Computed values

When AlAu2GaO4 in Pmma is calculated with r2SCAN+D3(BJ)-ATM, the volume is 11.5 Å³ per atom.